First-principles data

Formula	Space group	System	Method	Remark	Result
W₂Cr₂O₉	C2/c, no. 15	-	DFT (r2SCAN)	-	crystal density 7.23 g/cm3; formation energy ΔEcp relative to the most competing phases 68 meV/atom; cohesive energy 6.03 eV/atom
VIn₂FeO₆	Pca2₁, no. 29	-	r2SCAN+U	-	V/N 11.9 A^3/atom
Ta4Re3C4	I4/mmm	-	DFT (PBEsol)	-	V/N 12.0 A^3/atom
CaIr3	P3m1	-	DFT (r2SCAN)	-	crystal density 15.03 g/cm3; formation energy ΔEcp relative to the most competing phases 45 meV/atom; electronic density of states at the Fermi level N(EF) 0.80 per eV per atom
Zn₂MnHf	Pmm2, no. 25	-	DFT (r2SCAN)	-	total magnetic moment per atom 0.00 μB/atom
V₃KO₈	P2₁/m, no. 11	-	r2SCAN+rVV10	-	total magnetic moment per atom 0.00 μB/atom
Mo₂O₅	Pc, no. 7	-	r2SCAN+U	-	E_f -1.95 eV/atom
Cs2NaOsO6	P1	-	DFT (r2SCAN)	-	V/N 17.6 A^3/atom
Sc₂Mn₂Se₅	Cm, no. 8	-	r2SCAN+rVV10	-	crystal density 4.79 g/cm3; formation energy ΔEcp relative to the most competing phases 18 meV/atom; cohesive energy 4.70 eV/atom
B₄C (111) surface	Cmc2₁, no. 36	-	DFT (r2SCAN)	may be polar	surface formation energy 3.61 J/m²
Ti3Mo13	Amm2	(010) surface	DFT (r2SCAN)	-	surface formation energy 2.88 J/m²
SnIn₂HgAs₄ (110) surface	I4̄2m, no. 121	-	r2SCAN+rVV10	-	surface formation energy 0.64 J/m²